Simulation summary

## Si (space group Fd-3m), Mg on Si's site at the 30° Shockley partial, Burgers vector 1/6⟨112⟩, line along ⟨110⟩, glide plane (111), core structure: glide set, with its core atoms paired along the line, one defect per 15.4 Å of line
r²SCAN results
shortest interatomic distance from Mg in the bulk crystal (charge state -1): 2.51 angstrom
Löwdin charge of Mg in the bulk, charge state -1: 1.37 e
Hirshfeld magnetic moment of Mg in the bulk in charge state -1: 0.10 μB

## Ru (space group P6₃/mmc), Mg substituting for Ru at an ⟨a⟩-type edge dislocation on the prismatic plane, Burgers vector 1/3⟨11-20⟩, line along [0001], glide plane (1-100), one defect per 8.5 Å of line
GGA-PBEsol results
distance between Mg and its closest neighboring atom at the core: 2.66 angstrom
Löwdin charge on Mg at the dislocation core: 1.13 e
core-centre distance of the minimum-energy site: 1.6 angstrom
percentage excess in Voronoi volume at its preferred site in the pristine core: 21.2 %

## an extra Mg atom in amorphous Al2O3, charge +2, mean over cells' lowest sites
r²SCAN results
remark: this method missed its lab check; a learned potential made the glass
nearest-neighbor distance of Mg: 1.98 angstrom

## Zr (space group P6₃/mmc), Mg replacing Zr at the I_2 fault, (0001) plane,
r²SCAN results
nearest-neighbour distance of Mg at the site closest to the fault plane: 3.204 angstrom
shortest bond length of Mg in the bulk-like region away from the fault: 3.178 angstrom
relaxation volume at a bulk-like site far from the fault plane: -2.7 Å^3

## Cu (space group Fm-3m), substitutional Mg on the Cu site at the 1/2⟨110⟩ 60° dislocation, Burgers vector 1/2⟨110⟩, line along ⟨110⟩, glide plane (111), one defect per 7.6 Å of line
GGA-PBEsol results
distance between Mg and its closest neighboring atom at the core: 2.52 angstrom
Löwdin charge on Mg at the dislocation core: 0.93 e
core-centre distance of the minimum-energy site: 3.5 angstrom
percentage excess in Voronoi volume at its preferred site in the pristine core: 5.9 %

## added magnesium atom in sp²-hybridized amorphous BN, charge +2, mean over cells' lowest sites
r²SCAN results
remark: this method missed its lab check; the glass is a bond-switching model
nearest-neighbor distance of Mg: 2.02 angstrom

## single Mg impurity in hydrogenated a-SiC with 42% H, charge 0, mean over cells' lowest sites
r²SCAN results
remark: this method missed its lab check; the glass is a bond-switching model
nearest-neighbor distance of Mg: 1.76 angstrom

## single interstitial Mg atom in a-Al₃O₃N, charge +2, mean over cells' lowest sites
r²SCAN results
remark: this method missed its lab check; a learned potential made the glass
nearest-neighbor distance of Mg: 1.92 angstrom